Computed values

Compound; Case; Method; Remark; Result
Mo(321) slab with an AlF adsorbate layer; 1.11 nm² cell; rev-vdW-DF2; -; "Φ at 0.9 adsorbates per nm² 4.98 eV; mean Bader partial charge summed over each adsorbate, at 0.9 adsorbates per square nanometer 0.30 e; Φ at 5.4 adsorbates per nm² 4.92 eV; mean Bader partial charge summed over each adsorbate, at 5.4 adsorbates per square nanometer 0.28 e; Φ at 10.8 adsorbates per nm² 5.21 eV; mean Bader partial charge summed over each adsorbate, at 10.8 adsorbates per square nanometer 0.31 e"
adlayer of iPr-dad on Si-terminated CoSi2(111); 1.49 nm² cell, iPr-dad: 1,4-diisopropyl-1,4-diazabutadiene; rev-vdW-DF2; -; "Φ at 0.7 adsorbates per nm² 4.18 eV; mean Bader partial charge summed over each adsorbate, at 0.7 adsorbates per square nanometer -1.28 e; Φ at 1.3 adsorbates per nm² 3.79 eV; mean Bader partial charge summed over each adsorbate, at 1.3 adsorbates per square nanometer -1.33 e; Φ at 2.0 adsorbates per nm² 3.57 eV; mean Bader partial charge summed over each adsorbate, at 2.0 adsorbates per square nanometer -1.51 e"
Si-terminated tetragonal WSi2(112) with an adlayer of W atoms; 1.24 nm² cell; rev-vdW-DF2; -; "Φ at 0.8 adsorbates per nm² 4.47 eV; mean Bader partial charge summed over each adsorbate, at 0.8 adsorbates per square nanometer -0.07 e; Φ at 17.7 adsorbates per nm² 4.68 eV; mean Bader partial charge summed over each adsorbate, at 17.7 adsorbates per square nanometer 0.03 e; Φ at 19.3 adsorbates per nm² 4.42 eV; mean Bader partial charge summed over each adsorbate, at 19.3 adsorbates per square nanometer 0.02 e"
CH3C-covered Hf/N-terminated HfN(100); 1.03 nm² cell; rev-vdW-DF2; the program warned about an electronic state; "Φ at 6.8 adsorbates per nm² 3.02 eV; mean Bader partial charge summed over each adsorbate, at 6.8 adsorbates per square nanometer -0.54 e; Φ at 7.8 adsorbates per nm² 3.11 eV; mean Bader partial charge summed over each adsorbate, at 7.8 adsorbates per square nanometer -0.53 e; Φ at 8.8 adsorbates per nm² 3.07 eV; mean Bader partial charge summed over each adsorbate, at 8.8 adsorbates per square nanometer -0.50 e"